DFT results

## LaPdTl (P31m)
optPBE-vdW results
density of states within about 0.4 eV of the Fermi level: 0.660 states/eV per atom